Simulation summary

r²SCAN run on K2Zn3Cd5P2As4 (space group Fmm2) finished: effective mass of electrons = 0.26 m₀